First-principles data

RPBE run on Bi at the Σ3 (111)[1-10] symmetric tilt grain boundary of bcc Mo, one solute atom per 0.69 nm² (remark: only its sign in r2SCAN was checked against measurements) finished: Rice-Wang change in work of separation per solute atom, solute left in its as-cleaved position (negative if embrittling) = -2.60 eV
r²SCAN run on Nb at the Cu(111)/TaN(0001) coincidence interface with N-terminated WC-type TaN, one solute atom per 0.66 nm², matched at 4:3 surface cells, rotated by 30°, TaN strained by -0.6% and -0.6% (remark: this method missed its lab check; an idealized interface, with no sites tried inside the TaN; may depend strongly on the coverage; the two sides sheared, so it depends on the coverage; the fracture surfaces are metastable) finished: solute-induced change in the work of separation per solute atom in the Rice-Wang model, solute on the Cu side after fracture (negative = embrittling) = 2.91 eV, change in work of separation per unit area (solute on the Cu fracture surface) = 0.70 J m-2
GGA-PBEsol run on interstitial B at the (011) twin boundary in NiSi with the MnP structure, one solute atom per 0.66 nm² (remark: not checked against measurements) finished: Rice-Wang change in cleavage work per impurity atom (negative when embrittling), impurity at its minimum-energy site on either cleaved surface = -1.18 eV
RPBE run on Zr-doped (11-22)[1-100] symmetric tilt GB in hcp Ru, one solute atom per 0.95 nm² (remark: only its sign in r2SCAN was checked against measurements) finished: Rice-Wang change in cleavage work per impurity atom (negative when embrittling), impurity at its minimum-energy site on either cleaved surface = -0.80 eV
r²SCAN run on Cu-for-Al substitution at the Σ5 (210)[001] symmetric tilt grain boundary in RuAl of CsCl type, one solute atom per 1.19 nm² (remark: not checked against measurements; the host has moments that may be an artifact) finished: Rice-Wang change in work of separation per solute atom, solute left in its as-cleaved position (negative if embrittling) = 0.35 eV, ΔW_sep (solute at its as-cleaved surface site) = 0.05 J m-2, free-surface segregation energy ΔE_seg^FS in RuAl, relative to the solute on a substitutional bulk site, with the solute where cleavage leaves it (negative = segregation favored) = -0.16 eV
GGA-PBEsol run on ruthenium substituted for aluminum at the symmetrical Σ11 (113)[1-10] tilt boundary in Al3Sc with the L1_2 structure, one solute atom per 1.11 nm² (remark: not checked against measurements) finished: Rice-Wang change in work of separation per solute atom, solute left in its as-cleaved position (negative if embrittling) = 0.29 eV
GGA-PBEsol run on Cu substituting for Mo at the coincidence interface of tetragonal MoSi2(110) with β-Si3N4(0001), one solute atom per 0.53 nm², matched at 3:1 surface cells, rotated by 29.9°, Si3N4 strained by 3.1% and 2.8% (remark: the same calculation in r2SCAN missed its lab check; an idealized interface, with no sites tried inside the Si3N4; the fracture surfaces are metastable; includes a transfer of charge that parted faces wouldn't have) finished: free-surface minus interface segregation energy per solute atom (Rice-Wang, negative = embrittling), with the solute on the Si3N4 fracture surface = 1.97 eV
RPBE run on Sn_Si at the CoSi2(111)/β-Si3N4(0001) coincidence interface (Si-terminated CoSi2), one solute atom per 0.49 nm², matched at 4:1 surface cells, rotated by 0°, Si3N4 strained by -1.2% and -1.2% (remark: the same calculation in r2SCAN missed its lab check; an idealized interface, with no sites tried inside the Si3N4; depends on the coverage, as the cell is narrow; the fracture surfaces are metastable) finished: free-surface minus interface segregation energy per solute atom (Rice-Wang, negative = embrittling), with the solute on the CoSi2 fracture surface = -1.64 eV
GGA-PBEsol run on Pd in the Σ5 (001) twist grain boundary of FCC Cu, one solute atom per 0.64 nm² (remark: only its sign in r2SCAN was checked against measurements) finished: Rice-Wang change in cleavage work per impurity atom (negative when embrittling), impurity at its minimum-energy site on either cleaved surface = 0.23 eV
RPBE run on gold at the commensurate interface between Cu(111) and the Ta-terminated (0001) surface of trigonal Ta2N, one solute atom per 0.72 nm², matched at 13:9 surface cells, rotated by 13.9°, Ta2N strained by -1.2% and -1.2% (remark: the same calculation in r2SCAN missed its lab check; an idealized interface, with no sites tried inside the Ta2N; the conductor would break within itself first) finished: free-surface minus interface segregation energy per solute atom (Rice-Wang, negative = embrittling), with the solute on the Ta2N fracture surface = -0.75 eV
GGA-PBEsol run on Sn at the coincidence interface of Ru(0001) with N-terminated WC-type TaN(0001), one solute atom per 1.01 nm², matched at 16:13 surface cells, rotated by 13.9°, TaN strained by 2.2% and 2.2% (remark: the same calculation in r2SCAN missed its lab check; an idealized interface, with no sites tried inside the TaN; the fracture surfaces are metastable) finished: solute-induced change in the work of separation per solute atom in the Rice-Wang model, solute on the Ru side after fracture (negative = embrittling) = -2.06 eV
GGA-PBEsol run on Al at the Mo(110)/TaN(0001) coincidence interface with N-terminated WC-type TaN, one solute atom per 1.05 nm², matched at 15:14 surface cells, rotated by 0.4°, TaN strained by 1.4% and -0.7% (remark: the same calculation in r2SCAN missed its lab check; an idealized interface, with no sites tried inside the TaN; the fracture surfaces are metastable) finished: solute-induced change in the work of separation per solute atom in the Rice-Wang model, solute on the Mo side after fracture (negative = embrittling) = -0.95 eV
RPBE run on Mn replacing Sc at the coincidence interface between Al3Sc(111) and Ti(0001), one solute atom per 0.87 nm², matched at 1:4 surface cells, rotated by 0°, Ti strained by -1.6% and -1.6% (remark: the same calculation in r2SCAN missed its lab check; an idealized interface, with no sites tried inside the Ti; the conductor would break within itself first) finished: free-surface minus interface segregation energy per solute atom (Rice-Wang, negative = embrittling), with the solute on the Al3Sc fracture surface = 0.37 eV
RPBE run on TiSi2 (Strukturbericht C54), (113) twin boundary, Ni on Si site, one solute atom per 0.72 nm², with a the shortest axis and c the longest (remark: not checked against measurements; the fracture surfaces are metastable; may depend strongly on the coverage) finished: Rice-Wang change in cleavage work per impurity atom (negative when embrittling), impurity at its minimum-energy site on either cleaved surface = 0.46 eV
r²SCAN run on Ta on the W site at the (103)[010] symmetric tilt grain boundary in C11b WSi2, one solute atom per 1.00 nm² (remark: not checked against measurements) finished: Rice-Wang change in cleavage work per impurity atom (negative when embrittling), impurity at its minimum-energy site on either cleaved surface = -0.26 eV, solute-induced change in work of separation, with the solute at its most stable site on either fracture surface = -0.04 J m-2, free-surface segregation energy ΔE_seg^FS in WSi2, relative to the solute on a substitutional bulk site, for the most stable site on either fracture surface (negative = segregation favored) = -0.37 eV
r²SCAN+rVV10 run on Cu substituting for Ni at the coincidence interface of NiAl(110) with two sheets of graphene, one solute atom per 1.04 nm², matched at 9:20 surface cells, rotated by 30°, graphene strained by 0.8% and -1.2% (remark: the same calculation in r2SCAN missed its lab check; an idealized interface, with no sites tried inside the graphene) finished: free-surface minus interface segregation energy per solute atom (Rice-Wang, negative = embrittling), with the solute on the NiAl fracture surface = 0.00 eV, change in work of separation per unit area, solute on the NiAl fracture surface = 0.00 J m-2
RPBE run on Ta at the coincidence interface of W(001) with TiN(001), one solute atom per 0.80 nm², matched at 8:9 surface cells, rotated by 45°, TiN strained by -0.2% and -0.2% (remark: the same calculation in r2SCAN missed its lab check; an idealized interface, with no sites tried inside the TiN) finished: solute-induced change in the work of separation per solute atom in the Rice-Wang model, solute on the W side after fracture (negative = embrittling) = -0.38 eV
RPBE run on nickel atom replacing aluminum at the Σ3 [1-10](112) symmetric tilt grain boundary in RhAl of CsCl type, one solute atom per 0.87 nm² (remark: not checked against measurements) finished: Rice-Wang change in cleavage work per impurity atom (negative when embrittling), impurity at its minimum-energy site on either cleaved surface = 0.69 eV
GGA-PBEsol run on Cl solute at the Ru(0001)∥bcc-Ta(110) CSL interface, one solute atom per 0.76 nm², matched at 6:5 surface cells, rotated by 19.5°, Ta strained by 0.2% and -1.8% (remark: the same calculation in r2SCAN missed its lab check; an idealized interface, with no sites tried inside the Ta; the conductor would break within itself first) finished: solute-induced change in the work of separation per solute atom in the Rice-Wang model, solute on the Ru side after fracture (negative = embrittling) = -4.57 eV
RPBE run on Pd-segregated Cu(111)/wz-AlN(000-1) coincidence interface, N-terminated, one solute atom per 0.72 nm², matched at 13:9 surface cells, rotated by 13.9°, AlN strained by -2.2% and -2.2% (remark: the same calculation in r2SCAN missed its lab check; an idealized interface, with no sites tried inside the AlN; the cell's two interfaces act on each other across the thin layer; the fracture surfaces are metastable; the conductor would break within itself first; includes a transfer of charge that parted faces wouldn't have) finished: free-surface minus interface segregation energy per solute atom (Rice-Wang, negative = embrittling), with the solute on the AlN fracture surface = 0.49 eV
r²SCAN run on interstitial O at the Σ9 (221)[1-10] symmetric tilt grain boundary in fluorite CoSi2, one solute atom per 1.27 nm² (remark: not checked against measurements) finished: Rice-Wang change in cleavage work per impurity atom (negative when embrittling), impurity at its minimum-energy site on either cleaved surface = -1.66 eV, solute-induced change in work of separation, with the solute at its most stable site on either fracture surface = -0.21 J m-2, solute segregation energy to the free surface of CoSi2, interstitial bulk reference, most favourable site on either fracture surface (negative favours segregation) = -2.83 eV
RPBE run on substitutional Ru on W sites at the WSi2(110)/TaN(0001) interface (tetragonal WSi2, Ta-terminated WC-type TaN), one solute atom per 0.71 nm², matched at 4:9 surface cells, rotated by 0.2°, TaN strained by 3.1% and 2.3% (remark: the same calculation in r2SCAN missed its lab check; an idealized interface, with no sites tried inside the TaN; the conductor would break within itself first) finished: free-surface minus interface segregation energy per solute atom (Rice-Wang, negative = embrittling), with the solute on the WSi2 fracture surface = -0.50 eV
RPBE run on interstitial O in the coincidence interface between N-terminated WC-type TaN(0001) and Si-terminated CoSi2(111), one solute atom per 0.86 nm², matched at 7:12 surface cells, rotated by 10.9°, TaN strained by -2.2% and -2.2% (remark: the same calculation in r2SCAN missed its lab check; an idealized interface, with no sites tried inside the TaN; a lower structure may exist; the clean interface may be only metastable; the fracture surfaces are metastable; a lower, rearranged form isn't counted; the conductor would break within itself first) finished: free-surface minus interface segregation energy per solute atom (Rice-Wang, negative = embrittling), with the solute on the TaN fracture surface = -0.97 eV
r²SCAN run on W substituting for Ni at the Σ5 (210)[001] symmetric tilt grain boundary in fluorite NiSi2, one solute atom per 1.30 nm² (remark: not checked against measurements; the cut leaves faces that lie above the crystal's plain ones) finished: Rice-Wang change in cleavage work per impurity atom (negative when embrittling), impurity at its minimum-energy site on either cleaved surface = 0.90 eV, solute-induced change in work of separation, with the solute at its most stable site on either fracture surface = 0.11 J m-2, free-surface segregation energy ΔE_seg^FS in NiSi2, relative to the solute on a substitutional bulk site, for the most stable site on either fracture surface (negative = segregation favored) = -0.82 eV
GGA-PBEsol run on Ru substituting for Si at the coincidence interface of tetragonal WSi2(110) with Ti-terminated TiN(111), one solute atom per 0.71 nm², matched at 4:9 surface cells, rotated by 0.2°, TiN strained by 1.2% and 0.4% (remark: the same calculation in r2SCAN missed its lab check; an idealized interface, with no sites tried inside the TiN; the conductor would break within itself first) finished: free-surface minus interface segregation energy per solute atom (Rice-Wang, negative = embrittling), with the solute on the TiN fracture surface = 1.25 eV
RPBE run on Ti at the Σ3 (112)[1-10] symmetric tilt grain boundary of bcc W, one solute atom per 0.74 nm² (remark: only its sign in r2SCAN was checked against measurements) finished: Rice-Wang change in cleavage work per impurity atom (negative when embrittling), impurity at its minimum-energy site on either cleaved surface = -0.40 eV
GGA-PBEsol run on As on the Si site at the Si-terminated NiSi2(111)/Si-terminated 3C-SiC(111) coincidence interface, one solute atom per 1.13 nm², matched at 9:13 surface cells, rotated by 13.9°, SiC strained by 2.9% and 2.9% (remark: the same calculation in r2SCAN missed its lab check; an idealized interface, with no sites tried inside the SiC; the conductor would break within itself first; includes a transfer of charge that parted faces wouldn't have) finished: free-surface minus interface segregation energy per solute atom (Rice-Wang, negative = embrittling), with the solute on the SiC fracture surface = -1.69 eV
RPBE run on W at the Mo/β-Si3N4 coincidence phase boundary, (110) plane of Mo against (0001) plane of β-Si3N4, one solute atom per 1.05 nm², matched at 15:2 surface cells, rotated by 19.5°, Si3N4 strained by 3.6% and 1.5% (remark: the same calculation in r2SCAN missed its lab check; an idealized interface, with no sites tried inside the Si3N4; the fracture surfaces are metastable; the parted face has a broken bond, near which the guest sits; includes a transfer of charge that parted faces wouldn't have) finished: free-surface minus interface segregation energy per solute atom (Rice-Wang, negative = embrittling), with the solute on the Si3N4 fracture surface = 0.52 eV
GGA-PBEsol run on C at the coincidence interface of Cu(111) with cubic (3C) SiC(111) terminated by Si, one solute atom per 0.72 nm², matched at 13:9 surface cells, rotated by 13.9°, SiC strained by -1.4% and -1.4% (remark: the same calculation in r2SCAN missed its lab check; an idealized interface, with no sites tried inside the SiC; the conductor would break within itself first) finished: solute-induced change in the work of separation per solute atom in the Rice-Wang model, solute on the Cu side after fracture (negative = embrittling) = -0.01 eV
RPBE run on Ti in the Σ5 (001) twist grain boundary of FCC Al, one solute atom per 0.80 nm² (remark: only its sign in r2SCAN was checked against measurements; may depend on the cell's size) finished: Rice-Wang change in cleavage work per impurity atom (negative when embrittling), impurity at its minimum-energy site on either cleaved surface = 0.24 eV
r²SCAN+rVV10 run on Re solute at the Mo(110)∥BLG coincidence-lattice interface, one solute atom per 1.12 nm², matched at 16:22 surface cells, rotated by 6.2°, graphene strained by -0.1% and -2.6% (remark: the same calculation in r2SCAN missed its lab check; an idealized interface, with no sites tried inside the graphene) finished: solute-induced change in the work of separation per solute atom in the Rice-Wang model, solute on the Mo side after fracture (negative = embrittling) = 0.05 eV, change in work of separation per unit area (solute on the Mo fracture surface) = 0.01 J m-2
RPBE run on Co-for-Si substitutional defect at the coincidence heterointerface between C54 TiSi2(001) and Si-terminated 3C-SiC(111), one solute atom per 0.59 nm², matched at 3:7 surface cells, rotated by 10.7°, SiC strained by 1.6% and 1%, with a the shortest axis and c the longest (remark: the same calculation in r2SCAN missed its lab check; an idealized interface, with no sites tried inside the SiC; includes a transfer of charge that parted faces wouldn't have) finished: free-surface minus interface segregation energy per solute atom (Rice-Wang, negative = embrittling), with the solute on the SiC fracture surface = 1.94 eV